DFT results

formula  case  method  remark  anharmonic wavenumber (Morse estimate) [cm-1]
α-cristobalite SiO$_{2}$(101) with a single-silanol density of 4.9 nm⁻²  band of the O-H stretch of weakly hydrogen-bonded OH bonded to Si (2 modes per cell) at the reacting site before the step O-HfCl3* + N2H4 → O-HfCl2(NHNH2)* + HCl (earlier: HfCl4 binds at O-H and loses Cl as HCl), 1.6 nm² cell  r2SCAN+rVV10  such values missed their lab check in r2SCAN+rVV10; rough for a hydrogen-bonded group  3589